At the HSE level, Br6GeK2Pb [R3] (3 GPa) shows an atomic volume of 31.8 Å3/atom.
At the MACE-MPA-0 (machine-learned potential) level, PtAu2Al [I-4m2] (remark: doubtful: the cell is unstable against strain in DFT) shows a single-crystal elastic constant C11 of -6.35 GPa, a single-crystal elastic constant C12 of 341.8 GPa, a single-crystal elastic constant C13 of 142.4 GPa, a single-crystal elastic constant C33 of 189.6 GPa and a single-crystal elastic constant C44 of 25.91 GPa.
At the GGA-PBEsol level, C4Sn3Ti [P3m1] shows a Debye temperature from elastic constants of 455.6 K.
At the MN15-L level, CsRbS [P42/mmc] shows a theoretical band gap of 1.03 eV.
According to HISS+SOC, AuHfTi [P4/nmm] has an atomic volume of 18.7 Å3/atom.
At the PET-OMat-S (machine-learned potential) level, NNb2Ti [P4/nmm] shows an atomic volume of 14.3 Å3/atom.
According to GGA-PBEsol, Y3As2Bi [P-3m1] (+1.6% biaxial strain in the (0001) plane, other dimensions held) has a lowest optical-branch frequency at the BZ center (negative for an imaginary mode) of 80.35 cm^-1.
According to HISS, Heusler HfNi2Al [Fm-3m] has an atomic volume of 13.7 Å3/atom.
According to HSE06+D3(BJ), TiS2 (titanium disulfide) [P63mc] ((0001)-plane biaxial strain: +0.8%) has a theoretical minimum direct band gap of 1.098 eV, an energy difference ΔE with respect to the unstrained lattice of 1.661 meV/atom and a mean in-plane stress (negative in compression) of 1.623 GPa.
At the r²SCAN level, Ni3Sn [P63/mmc] ((0001)-plane biaxial strain: -0.8%) shows a lattice constant a of 5.203 Å, a lattice parameter c of 4.233 Å, a crystal density of 9.865 g/cc, a nearest-neighbor distance averaged over all atoms of 2.522 Å, a d_min(Sn–first shell) of 2.602 Å and a longest Sn–X distance (X = first-shell neighbor) of 2.631 Å. In the lab, unstrained Ni3Sn (DO19 (r), P63/mmc) shows a = 5.286, c = 4.243 Å.
According to HSE, TiPd6In [P4/mmm] has a N(E) within ~0.2 eV of EF of 0.182 states/eV per atom.
According to r²SCAN, PtCu3 [Pm-3m] has a N(E) within ~0.2 eV of EF of 0.452 states/eV per atom and a mean Fermi speed of 5.937 10⁵ m/s.
According to r²SCAN, Ag2PbSe4Zn [I-4] has a crystal density of 6.151 g/cc, a nearest-neighbor distance averaged over all atoms of 2.531 Å, a lattice constant a of 6.086 Å, a lattice parameter c of 11.72 Å and an avg. NN distance at the Se site (4 neighbors) of 2.606 Å.
At the TPSSh level, Br6PRb [C2/m] ((001)-plane biaxial strain: +3%, cell clamped out of plane) shows a theoretical band gap of 1.41 eV.
At the GGA-PBEsol level, CaNiBN [P4/nmm] shows a lattice constant a of 3.487 Å, a lattice parameter c of 7.557 Å, a crystal density of 4.466 g/cc and a nearest-neighbor distance averaged over all atoms of 1.826 Å. Experimentally, it has a = 3.534 Å (tetragonal) and a density of 4.309 g/cm³ (tetragonal, from X-ray cell).
At the DFT-LDA level, La2TiNbGe2 [P-4m2] shows a formation energy of -0.61 eV/atom.